crystal  symmetry  case  theory  result  experiment
tin dioxide  P3221, trigonal  (0001) surface, 14.6 Å slab  RPBE+D3  CBM depth below vacuum 5.40 eV  SnO2 (rutile, P42/mnm): electron affinity 4.5 eV (approximate, from conduction band minimum versus vacuum)
Ca3Hf3Sn2C2  P-4m2, tetragonal  tantalum dopant on a hafnium site (Ta_{Hf}) (site 1 of 2), 16.7% Ta substitution  SCAN  DOS within ~0.4 eV of EF 0.426 states/eV per atom  -